| formula | symmetry | method | result |
|---|---|---|---|
| Y11Mg9Pd4 | Cmmm, No. 65 | DFT (r2SCAN) | nearest neighbours (Y–Pd) 2.86 Å; nearest neighbours (Mg–Pd) 3.10 Å; nearest neighbours (Y–Mg) 3.23 Å |
| C9H18B10 | P-1 | r²SCAN + SOC | r2SCAN gap with the coupling 3.71 eV |
| CoB2O4 | C2/c, No. 15 | r²SCAN+U | largest spin moment within a sphere 2.62 μB |
| Zr4IrGa | I422, No. 97 | DFT (r2SCAN) | reflectance (450 nm) 54 %; reflectance (550 nm) 55 %; reflectance (633 nm) 59 %; reflectance (650 nm) 60 % |
| Pt6Al2B | Fm-3m, No. 225 | DFT (r2SCAN) | absorption of a small sphere in water (400 to 700 nm) 13 μm²/μm³; absorption of a small sphere in water (700 to 1350 nm) 2.3 μm²/μm³ |
| C12H16Cl2N2O | P-1 | r²SCAN+rVV10 | volume 9.7 Å³/atom |
| Sc4RhIn12 | Im-3m, No. 229 | DFT (r2SCAN) | interband ε2 (0.5 eV) 85; interband ε2 (0.75 eV) 77; interband ε2 (1 eV) 54; interband ε2 (1.25 eV) 32; interband ε2 (1.5 eV) 26; interband ε2 (2 eV) 22 |
| Cs2RhBr2F4 | I4/mmm, No. 139 | r²SCAN+rVV10 | magnetic moment 0.11 μB/atom |
| TiMoN | P4/nmm, No. 129 | DFT (r2SCAN) | bulk modulus 260 GPa |
| C11H17ClO2 | P-1, No. 2 | r²SCAN+rVV10 | energy above hull 142 meV/atom; cohesive energy 4.49 eV/atom; density 1.39 g/cm³ |
| ScRu2Al | Imm2, No. 44 | DFT (r2SCAN) | mean interband ε2 from 800 to 2500 nm 34 |
| Ca2PtCu2 | Immm, No. 71 | DFT (r2SCAN) | resistivity times mean free path along worst axis 20.3 ×10⁻¹⁶ Ω m² |